Simulation summary

compound & symmetry & case & functional & remark & result \\
\hline
Mn$_2$V$_3$O$_8$ & Pca2$_1$ & (100) surface plane, on: cation & r2SCAN+U & - & ΔE$_{ads}$(H$_2$O) at a metal/metalloid cation site -0.74 eV; ΔE$_{ads}$(NH$_3$) at a metal/metalloid cation site -0.97 eV; relative energy of adsorption ΔE$_{ad}$(H$_2$O) − ΔE$_{ad}$(NH$_3$) at a surface metal or metalloid ion 0.23 eV \\
MgVO$_3$ & Cmcm & (111) surface plane & r2SCAN+U & - & ΔE$_{ads}$(H$_2$O) at a metal/metalloid cation site -0.84 eV; ΔE$_{ads}$(NH$_3$) at a metal/metalloid cation site -0.95 eV; relative energy of adsorption ΔE$_{ad}$(H$_2$O) − ΔE$_{ad}$(NH$_3$) at a surface metal or metalloid ion 0.11 eV \\
ferrous oxide & C2/c & (10-1) surface plane & r2SCAN+U & - & ΔE$_{ads}$(H$_2$O) at a metal/metalloid cation site -0.49 eV; ΔE$_{ads}$(CO) at a metal/metalloid cation site -0.41 eV; relative energy of adsorption ΔE$_{ad}$(CO) − ΔE$_{ad}$(H$_2$O) at a surface metal or metalloid ion 0.08 eV \\
FeTi2O5 & Cmcm & (110) surface, on: cation, u: Ti 0 & r2SCAN+U with 0 eV on Ti & with the H2O split & ΔE$_{ads}$(H$_2$O) at a metal/metalloid cation site -0.99 eV; relative energy of adsorption ΔE$_{ad}$(H$_2$O) − ΔE$_{ad}$(NH$_3$) at a surface metal or metalloid ion 0.07 eV \\